Computed values

Formula & Space group & System & Theory & Result \\
\hline
Zr₃CoAl₃Sn₂ (101̄0) surface & P6̄2m, No. 189 & t_film = 6.0 Å & DFT-PBEsol & highest spin moment of any atom 0.000 μ_B \\
TiNb₂Ga₄ (101) surface & I4/mmm, No. 139 & t_film = 4.2 Å & DFT (r2SCAN) & calculated bandgap 0.0 eV \\
Sc₅Pd₄Si₆ & C2/m, No. 12 & titanium on the scandium site (12-fold site), substitution level 1/10 & HISS+SOC & density of states within about 0.4 eV of the Fermi energy 0.210 states/eV per atom \\
Zr₄NbPd₃ (110) surface & P4/mmm, No. 123 & t_film = 12.0 Å & hybrid DFT (HSE06) & work function 3.9 eV \\
LaAu₂AgAl₂ & P3̄m1, No. 164 & - & DFT-PBEsol & volume per atom 20 A^3/atom \\
Y₈P₃Te₄Se & R3̄m, No. 166 & lutetium on the yttrium site (next to 3 P and 3 Te), substitution level 1/16 & optB88-vdW & density of states within about 0.4 eV of the Fermi energy 0.377 states/eV per atom \\
SrYCuS₃ (010) surface & P2₁/m, No. 11 & t_film = 7.7 Å & DFT (r2SCAN) & average nearest-neighbor distance 2.481 Å; geometric slab thickness excluding atomic radii 7.103 Å; shortest interatomic distance d_min 2.200 Å \\
In2GaAs2Sb & Pmm2 & Al substituting for Ga (next to 4 As), 1 in 4 & DFT (r2SCAN) & substitution energy -0.4 eV \\